DFT results

amorphous-phase InGaZnO<sub>4</sub>, Zn atom (bonded to 4 O; 3.14 Å from the defect) at interstitial H (charge -1; as a hydroxyl; nearest metals Zn at 2.5 Å, Ga at 2.7 Å, Zn at 2.7 Å, In at 2.8 Å and Zn at 2.8 Å)
functional: r²SCAN
remark: not checked against measurements; a learned potential made the glass; metals trap two of the electrons, and in HSE06 such forms are almost never as stable as charge +1; includes a lasting rearrangement of the glass; without the cell's charged background, about 0.2 eV higher per unit of positive charge; with the core hole its sign may differ
initial-state Zn 1s core-level binding energy shift relative to the Zn average in the defect-free film: 0.13 eV
ΔE<sub>B</sub>(Zn 1s, initial state) with respect to the same site in the defect-free cell: 0.10 eV

amorphous InGaZnO_x (In/Ga/Zn molar ratio 1/3/2), Zn atom (bonded to 4 O; 3.99 Å from the defect) at an O vacancy holding one H (charge +1; as H on metal; the missing O was bonded to 3 Ga; nearest metals Ga at 1.7 Å, Ga at 1.9 Å, Ga at 2.0 Å, Zn at 3.5 Å and Zn at 3.5 Å)
functional: r²SCAN
remark: not checked against measurements; a learned potential made the glass; without the cell's charged background, about 0.2 eV higher per unit of positive charge; with the core hole its sign may differ
initial-state Zn 1s core-level binding energy shift relative to the Zn average in the defect-free film: -0.17 eV
ΔE<sub>B</sub>(Zn 1s, initial state) with respect to the same site in the defect-free cell: -0.05 eV

amorphous InGaZnO_x (In/Ga/Zn molar ratio 5/1/6), Zn atom (bonded to 4 O; 2.91 Å from the defect) at interstitial H (charge -1; as a hydroxyl; nearest metals Zn at 2.3 Å, In at 2.6 Å, In at 2.8 Å, Zn at 2.9 Å and In at 2.9 Å)
functional: r²SCAN
remark: not checked against measurements; a learned potential made the glass; it may ionize in a larger cell; metals trap two of the electrons, and in HSE06 such forms are almost never as stable as charge +1; without the cell's charged background, about 0.2 eV higher per unit of positive charge; with the core hole its sign may differ
initial-state Zn 1s core-level binding energy shift relative to the Zn average in the defect-free film: -0.09 eV
ΔE<sub>B</sub>(Zn 1s, initial state) with respect to the same site in the defect-free cell: 0.02 eV

amorphous gallium-zinc oxide (1:2 Ga:Zn), Zn atom (with a share of the trapped electrons; neighbours O at 1.95, 1.98 and 1.98 Å; nearest metal Zn at 2.59 Å; 2.32 Å from the defect) at interstitial H (charge -1; as a hydroxyl; nearest metals Zn at 2.3 Å, Zn at 2.4 Å, Ga at 2.6 Å, Ga at 2.6 Å and Ga at 2.9 Å)
functional: r²SCAN
remark: not checked against measurements; a learned potential made the glass; metals trap two of the electrons, and in HSE06 such forms are almost never as stable as charge +1; without the cell's charged background, about 0.2 eV higher per unit of positive charge; with the core hole its sign may differ
initial-state Zn 1s core-level binding energy shift relative to the Zn average in the defect-free film: 0.82 eV
ΔE<sub>B</sub>(Zn 1s, initial state) with respect to the same site in the defect-free cell: 0.64 eV

amorphous indium-zinc oxide (1:5 In:Zn), Zn atom (bonded to 4 O; 3.99 Å from the defect) (the lower in shift of 2 such) at interstitial H (charge -1; as H on metal; nearest metals Zn at 1.6 Å, Zn at 1.7 Å, Zn at 2.7 Å, Zn at 2.7 Å and Zn at 2.8 Å)
functional: r²SCAN
remark: not checked against measurements; a learned potential made the glass; usually not the lowest form at this charge; without the cell's charged background, about 0.2 eV higher per unit of positive charge; with the core hole its sign may differ
initial-state Zn 1s core-level binding energy shift relative to the Zn average in the defect-free film: 0.15 eV
ΔE<sub>B</sub>(Zn 1s, initial state) with respect to the same site in the defect-free cell: -0.17 eV

amorphous InGaZnO_x (In/Ga/Zn molar ratio 1/1/4), Zn atom (bonded to 4 O; 3.39 Å from the defect) at an O vacancy holding one H (charge +1; as H on metal; the missing O was bonded to 1 In, 1 Ga and 2 Zn; nearest metals Ga at 1.9 Å, Zn at 2.0 Å, In at 2.5 Å, Zn at 2.6 Å and Zn at 3.3 Å)
functional: r²SCAN
remark: not checked against measurements; a learned potential made the glass; without the cell's charged background, about 0.2 eV higher per unit of positive charge; with the core hole its sign may differ
initial-state Zn 1s core-level binding energy shift relative to the Zn average in the defect-free film: 0.38 eV
ΔE<sub>B</sub>(Zn 1s, initial state) with respect to the same site in the defect-free cell: 0.07 eV

amorphous indium-zinc oxide (1:3 In:Zn), Zn atom (bonded to 5 O; to 3 O without the defect; 3.73 Å from the defect) at an O vacancy holding one H (charge -1; as H on metal; the missing O was bonded to 1 In and 3 Zn; nearest metals Zn at 1.9 Å, Zn at 2.0 Å, Zn at 2.1 Å, In at 2.1 Å and Zn at 3.0 Å)
functional: r²SCAN
remark: not checked against measurements; a learned potential made the glass; it may ionize in a larger cell; metals trap two of the electrons, and in HSE06 such forms are almost never as stable as charge +1; without the cell's charged background, about 0.2 eV higher per unit of positive charge; with the core hole its sign may differ
initial-state Zn 1s core-level binding energy shift relative to the Zn average in the defect-free film: -0.29 eV
ΔE<sub>B</sub>(Zn 1s, initial state) with respect to the same site in the defect-free cell: -0.93 eV